First-principles data

Q: What does TASK give for a vacant O site near the interface of SiO2 on both polar faces of GaN (1.8 Å into the amorphous SiO2 from interface 2, the N face, (000-1), of GaN against SiO2, at a site bonded to 1 Ga + 1 Si) (remark: one site in one model; the defect moves or rebonds away from this site; not converged with the cell's size; the same calculation in HSE06 missed its lab check)?
A: The effective U for charge state +1 is -1.47 eV.